Computed values

YRh2PdGa4 (R-3m), neutral Ga-on-Pd antisite, 32-atom cell, from the pure elements by HSE06 (remark: doubtful: it includes the strain energy of another functional's geometry) => formation energy E<sub>f</sub> 2.39 eV
Ti<sub>2</sub>GaC (R-3m, no. 166), neutral Ga antisite on the C site (Ga<sub>C</sub>), 28-atom supercell by PBEsol => density of states within about 0.4 eV of the Fermi energy 0.465 states/eV per atom
NbMo<sub>6</sub> (R-3m, no. 166) by MACE-MPA-0 (machine-learned potential) => lowest optical-branch frequency at the BZ center (negative for an imaginary mode) 162.6 cm^-1
TaW<sub>3</sub>Mo<sub>3</sub>N<sub>7</sub> (Cm, no. 8) by r2SCAN => unit-cell parameter a 7.566 angstrom, lattice parameter b 2.874 angstrom, c lattice constant 13.18 angstrom
NbTaMo<sub>7</sub> (Fmm2, no. 42) by HSE06 => density of states within about 0.4 eV of the Fermi energy 0.392 states/eV per atom, ΔE<sub>mix</sub> vs. I4/mmm NbMo<sub>8</sub> and I4/mmm NbTa<sub>8</sub> -51.51 meV atom⁻¹
VP<sub>4</sub> (vanadium tetraphosphide) (C2/m, no. 12), (001) surface plane, 19.5 Å slab by r2SCAN => work function φ 5.39 eV
In2Sn3S7 (P21/m), neutral Sn vacancy (site 2 of 3), 48-atom cell, from the pure elements by r2SCAN => formation energy E<sub>f</sub> 1.28 eV
Pt<sub>7</sub>Pd<sub>2</sub> (0001) (P-31m, no. 162), 6.8 Å slab by MS-PBEl (remark: doubtful: it includes the strain energy of another functional's geometry) => surface energy 1.71 J/m²